First-principles data

HSE06 on r²SCAN geometries gives a Ga atom (bonded to 4 O at 1.81 to 1.86 Å) in amorphous InGaZnO4 with a low mass density of 4.75 g cm⁻³ (melt-quench model no. 5, without defects) (remark: such values missed their lab check; a learned potential made the glass) a quadrupole coupling C_Q of ⁷¹Ga of 15.2 MHz.